Simulation summary

Compound, Space group, Functional, Hole mass (harmonic mean over directions) [m_e]
tetragonal Zr2Pt2AlBi, "I-42d, tetragonal", r²SCAN, 0.651
cubic AlVO4 (aluminum vanadate), "Fd-3m, cubic", r²SCAN, 1.416